rock-salt SrO (Fm-3m), (110) surface, film thickness 5.4 Å by DFT-LDA => EA 2.16 eV; vs experiment: SrO (Fm-3m): electron affinity = 1 eV
NaOH, 2D slab by DFT (PBEsol) => EA 1.41 eV
β-GaSe (P63/mmc), sheet, 3 layers by PBE+D3(BJ) => EA 4.02 eV; vs experiment: GaSe (phase not stated): electron affinity = 3.35 eV
InGaP2 (P3m1), (11-20) surface, 6.0 Å film by DFT (PBEsol) => EA 4.51 eV
wurtzite InAs, (10-10) surface, film thickness 15.1 Å by DFT-LDA => EA 4.82 eV; vs experiment: InAs (F-43m): electron affinity = 4.9 eV (300 K)
trigonal ordered In0.5Ga0.5Se (P3m1), 2D slab, layer count 1 by HSE06+D3(BJ) (remark: doubtful) => EA 3.89 eV
vacancy-ordered double perovskite Cs2TeCl6, (111) surface, film thickness 12.5 Å by DFT (PBE) => EA 3.34 eV
In4Se3S (Cm), sheet, 2 layers by r2SCAN+rVV10 (remark: doubtful) => EA 4.48 eV
zinc-blende AlSb, (110) surface, film thickness 10.9 Å by DFT (PBE) => EA 4.06 eV; vs experiment: electron affinity = 3.6 eV (single crystal, (110) face, 300 K)
rock-salt CaO (Fm-3m), (001) surface, film thickness 14.3 Å by DFT (PBE) => EA 1.11 eV; vs experiment: CaO (Fm-3m): electron affinity = 1 eV
cubic ordered Sn0.5Ge0.5 (F-43m), (110) surface, slab thickness 4.3 Å, H-passivated by DFT (PBEsol) => EA 3.38 eV
NiWO4 (P2/c), (001) surface, 7.4 Å film by DFT (PBEsol) => EA 5.98 eV
HfO2, (010) surface slab, t ≈ 8 Å, outermost Hf atoms replaced with Zr by DFT (PBEsol) => EA 1.51 eV
B4 ZnO, (10-10) surface, film thickness 11.2 Å by r2SCAN meta-GGA => EA 4.63 eV; vs experiment: electron affinity = 4.6 eV (single crystal, (10-10) face, sputtered and annealed, extrapolated to time zero after annealing, ARUPS)
trigonal Ge2SbScSe5 (P3m1), 2D slab, layer count 1 by DFT-LDA (remark: doubtful) => EA 4.44 eV
PbSO3 (P21/m), (010) surface, 5.3 Å film by DFT (PBE) => EA 2.67 eV